Formula; Space group; Functional; Remark; ΔE_mix vs. P4/nmm CsAgPo and P4/nmm CsCuPo [meV per atom]
AgCuCs₂Po₂; P4̄m2, no. 115; PET-MAD-S 1.6 (machine-learned potential); doubtful: the cell and its end members may not have kept one structure; 22.61
Ag₃CuCs₄Po₄; I4̄2m, no. 121; DFT-r2SCAN; doubtful: the cell and its end members may not have kept one structure; 5.986